DFT results

## Al₂CaO₆Th (Pmc2₁)
HSE06 results
calculated lowest direct bandgap: 6.62 eV
ρ: 6.67 g cm⁻³
ΔE vs. competing phases: 46 meV per atom

## As₂BaCdLi₂ (P3m1)
r2SCAN with spin-orbit coupling results
single-axis share of the spin texture at the conduction band minimum in r²SCAN: 50 %
r²SCAN-calculated overall uniaxial share of spin polarisation at the conduction band edge: 50 %
valley splitting Δv of the valence band edge at the r²SCAN level: 0.000 meV